Crystal, Case, Method, Remark, Result
Si dangling bond (backed by three Si) with Al in place of the Si near the interface of SiO2 on Si0.75Ge0.25(001) strained to Si, 0.8 Å into the Si0.75Ge0.25 from interface 2, DFT-r2SCAN, one site in one model; not checked against measurements, passivation reaction energy (negative if exothermic) exchanging atoms with fcc Al and Si (Fermi level at mid-gap of Si0.75Ge0.25) -0.17 eV
a Si dangling bond (backed by two N and one O) with Al in place of the Si near the interface of Si4O5N2 on Si(001), 4.1 Å into the amorphous Si4O5N2 from interface 1, DFT-r2SCAN, one site in one model; not checked against measurements, passivation reaction energy (negative if exothermic) exchanging atoms with fcc Al and Si (Fermi level at mid-gap of Si) -1.45 eV